Simulation summary

At the HSE06 level, B on Si's site next to interstitial Fe in diamond cubic Si (Fd-3m) (charge 0, spin 3/2, about C3v symmetry, nucleus: Si with 4 Si at 2.35 to 2.36 Å, 4.54 Å from the atom with the most spin, mean of 3 alike) (remark: the isotropic part lacks core polarization) shows an A_iso(²⁹Si) of -2.49 MHz and a b(²⁹Si) (A∥ = a + 2b) of -0.30 MHz.